{"compound": "amorphous InGaZnO4", "system": "O atom (bonded to 1 In and 3 Ga at 1.85 to 2.17 Å), defect-free, quenched sample 5", "method": "r2SCAN with semicore states", "remark": "such values missed their lab check; a learned potential made the glass; the sign means little, as η is near 1", "¹⁷O NMR quadrupolar coupling parameter C_Q [MHz]": -2.92}
{"compound": "a free-standing (111) film of 5 cation layers cut from non-polar orthorhombic (Pbcn) HfO2", "system": "indexed on a 4.9 × 5.7 × 5.2 Å cell, with 2 H2O taken up on each face per 48 Å² cell", "method": "one-shot HSE06 on r2SCAN+rVV10 orbitals and geometries", "remark": "not checked against measurements", "E_rel w.r.t. monoclinic P21/c bulk and H2O(g) at 0 K [meV per cation]": 139.3, "energy of the parent bulk crystal relative to the bulk monoclinic (P21/c) phase [meV per cation]": 65.4}
{"compound": "(101) surface of α-cristobalite SiO2 with a single-silanol density of 4.9 nm⁻²", "system": "Mo atom (in C5MoO5; bonded to 5 C, and to O of the surface) of the adsorbed product of the step Mo(CO)6 → Mo(CO)5* + CO, coverage 0.61 per nm²", "method": "r2SCAN+rVV10", "remark": "the product may have lower forms", "d_min(Mo–C) [Å]": 1.96, "longest Mo–C bond length [Å]": 2.07, "Mo–O bond length to the surface [Å]": 2.33, "height h above the top non-H atom of the adsorbate-free slab [Å]": 1.8}
{"compound": "Co at the (11-22)[1-100] symmetric tilt grain boundary in hcp Ru", "system": "substituting for Ru, 4.23 solute atoms per nm²", "method": "r2SCAN meta-GGA", "remark": "the functionals differ on the solute's moment", "magnetic moment of the Co solute [μB]": 1.66}
{"compound": "Si", "system": "As–Zn complex (As_Si–Zn_Si), charge +1, spin 1, about C3v symmetry, nucleus: Si with 4 Si at 2.36 to 2.37 Å, 5.94 Å from the atom with the most spin, mean of 6 alike", "method": "DD-PBE0 on HSE06 geometries", "remark": "the ground state is unsure; probably depends on the cell's size", "spin density integrated over the atom's Voronoi cell [electrons]": 0.030}
{"compound": "O interstitial near the SiO2/Si3N4 interface", "system": "1.9 Å into the amorphous SiO2 from interface 1, bonded to 2 Si at charge +2, bonded to 2 Si at charge -2, Fermi level at the VBM of amorphous Si3N4, against O2 molecules", "method": "r2SCAN meta-GGA", "remark": "one site in one model; includes a wider rearrangement of the stack; not checked against measurements", "defect formation energy in charge state -2 [eV]": 2.29}
{"compound": "amorphous In-Ga-Zn-O (In:Ga:Zn = 1:3:2)", "system": "Zn atom (bonded to 4 O; 3.79 Å from the defect) at an O vacancy holding one H (charge -1; as H on metal; the missing O was bonded to 1 In, 1 Ga and 1 Zn; nearest metals Zn at 1.8 Å, In at 2.3 Å, Ga at 2.8 Å, Zn at 3.2 Å and Ga at 3.5 Å)", "method": "HSE06 on r2SCAN geometries", "remark": "such values missed their lab check; a learned potential made the glass; metals trap two of the electrons, and in HSE06 such forms are almost never as stable as charge +1; includes a lasting rearrangement of the glass", "⁶⁷Zn quadrupole coupling C_Q (eQV_zz/h) [MHz]": -20.9}
{"compound": "clean (110) surface of molybdenum", "system": "reaction Mo(NMe2)4 → Mo(NMe2)3* + NMe2* (Mo(NMe2)4 = tetrakis(dimethylamido)molybdenum) at a full inhibitor layer of aniline (bound by aniline → C6H6N* + ½ H2; 2.6 per nm²), 1.54 nm² cell, gas at 10 Pa", "method": "transition-state theory on r2SCAN+rVV10", "remark": "not checked against measurements; a structure isn't fully relaxed; from a constrained structure, not a true saddle; with estimated vibrations", "log10(ν / s⁻¹) of the reaction out of the adsorbed state at 250 °C": 9.4, "log10 of the rate constant from the adsorbed state in s⁻¹ at 250 °C": -31.7}
{"compound": "TiN", "space_group": "Fm-3m", "system": "one F atom captured by the Ti monovacancy, F next to 3 Ti and 4 N", "method": "r2SCAN meta-GGA", "remark": "rough, from a coarse k-mesh", "V_rel [Å^3]": 4.2}
{"compound": "4H-SiC", "system": "N–O complex (N_i–O_i), 4H polytype, charge 0, spin 1/2, about Cs symmetry, nucleus: Si with 1 N at 1.72 Å and 3 C at 1.84 to 1.88 Å, 1.72 Å from the atom with the most spin", "method": "PBEsol on HSE06 geometries", "remark": "this charge is never the stable one; the isotropic part lacks core polarization", "A_iso(²⁹Si) [MHz]": 8.99, "anisotropic HF interaction constant b for ²⁹Si (defined by A∥ = a + 2b) [MHz]": -0.05}